Calculated properties

| compound | symmetry | functional | remark | result |
|---|---|---|---|---|
| cubic Li(110) on a cubic LaPt<sub>2</sub>(111) substrate, lattice match 4 | - | r2SCAN+rVV10 | - | closest atomic contact across the interface 2.53 Å; ΔΦ (Li relative to LaPt<sub>2</sub>) -0.515 eV |
| MgPSe3 on HfS2 | - | r2SCAN+rVV10 with HSE06 band edges | - | conduction band offset of MgPSe<sub>3</sub> with respect to HfS<sub>2</sub> 1.30 eV |
| Zr<sub>2</sub>MoIn | No. 123 | r2SCAN | - | heat of formation -0.28 eV atom⁻¹ |
| cubic Ag(100)/cubic MgS(100) interface | - | r2SCAN+rVV10 with HSE06 band edges | this method failed a lab check: a barrier's change between two metals on one substrate | electron injection barrier 1.47 eV; hole injection barrier 2.37 eV |
| tetragonal Ti<sub>5</sub>Si<sub>4</sub>(001) on a cubic RbAu(110) substrate | - | r2SCAN+rVV10 | this method failed a lab check: work of separation | interfacial work of separation 1.33 J/m^2 |
| Pmmm KAuO2(010) on Fd-3m Ge(110) | - | r2SCAN+rVV10 | - | interfacial work of separation 0.280 J/m^2; closest atomic contact across the interface 3.18 Å; interface dipole (ID) -1.82 eV |
| Hf<sub>3</sub>Co<sub>2</sub>Zn<sub>3</sub> | No. 63 | r2SCAN | - | maximum local magnetic moment 0.97 μ_B; magnetization 0.00 T; absolute spin polarisation at the Fermi level 0.00 %; FM stabilisation energy against the most favourable competing order -22 meV per magnetic atom |
| triclinic Mg<sub>2</sub>V<sub>2</sub>O<sub>7</sub>(001) on a cubic CdSe(110) substrate | - | r2SCAN+rVV10 | - | interfacial work of separation 0.322 J/m^2; closest atomic contact across the interface 2.36 Å; interface dipole (ID) -0.465 eV |
| P63/mmc Ti3Al(0001) on P-3m1 CaZn2As2(0001) | - | r2SCAN+rVV10 | - | closest atomic contact across the interface 2.53 Å; interface dipole (ID) 0.393 eV |
| orthorhombic BaCeO<sub>3</sub>(010)/tetragonal Cu<sub>2</sub>ZnSiTe<sub>4</sub>(001) stack | - | r2SCAN+rVV10 with HSE06 band edges | - | valence band offset of BaCeO<sub>3</sub> with respect to Cu<sub>2</sub>ZnSiTe<sub>4</sub> -1.64 eV; conduction band offset of BaCeO<sub>3</sub> with respect to Cu<sub>2</sub>ZnSiTe<sub>4</sub> 1.38 eV |
| monolayer SnS<sub>2</sub> stacked on monolayer MoTe<sub>2</sub> | - | r2SCAN+rVV10 with HSE06 band edges | unreliable, as it has next to no gap; this method failed a lab check: barrier for holes | valence band offset of MoTe<sub>2</sub> with respect to SnS<sub>2</sub> 2.25 eV |
| hexagonal MoP(10-10) on a cubic Ag(100) substrate | - | r2SCAN+rVV10 | - | interfacial work of separation 1.88 J/m^2; closest atomic contact across the interface 2.39 Å; ΔΦ (MoP relative to Ag) 1.09 eV |
| GaSe monolayer contacted by Sn(101) | - | r2SCAN+rVV10 with HSE06 band edges | this method failed a lab check: a barrier's change between two contacts, against spectra | electron injection barrier 0.760 eV; hole injection barrier 2.23 eV |
| hexagonal TaB<sub>2</sub>(0001) on a W(110) [Im-3m] substrate | - | r2SCAN+rVV10 | - | interfacial work of separation 5.90 J/m^2; closest atomic contact across the interface 2.62 Å; ΔΦ (TaB<sub>2</sub> relative to W) -0.0753 eV |
| SnSe2 on WSi2N4 | - | HSE06 with r2SCAN's spin-orbit shift | unreliable, as it has next to no gap | calculated band gap of WSi<sub>2</sub>N<sub>4</sub> 2.73 eV; calculated band gap of SnSe<sub>2</sub> 1.45 eV |
| rhombohedral Fe<sub>2</sub>O<sub>3</sub>(0001) on a trigonal Mg<sub>4</sub>Nb<sub>2</sub>O<sub>9</sub>(0001) substrate | - | r2SCAN+rVV10 | - | interfacial work of separation 2.65 J/m^2; closest atomic contact across the interface 2.11 Å; interface dipole (ID) 1.59 eV |